Calculated properties

near-interfacial O atom occupying one C site in a stack of SiO2 on the polar planes of 4H-SiC, interface 2: SiO2 on the (000-1) C-polar face of 4H-SiC, site 3.6 Å into the 4H-SiC, 4 Si neighbours / HISS (remark: one site in one model; a metastable level in HSE06; the same calculation in HSE06 missed its lab check) / position of the +2/+1 charge transition level relative to the valence-band maximum of 4H-SiC: 1.93 eV / position of the +1/0 charge transition level relative to the valence-band maximum of 4H-SiC: 1.62 eV